Calculated properties

single-layer NbOI2-type TaOClI in which Cl and I occupy alternate bridge sites and each short metal pair straddles a bridging Cl (relaxed from a polar initial structure) was studied in r2SCAN (remark: the same calculation in r2SCAN+rVV10 missed its lab check; it has no polar well), where its metal off-centering along the M–O chain direction equals 0.000 Å.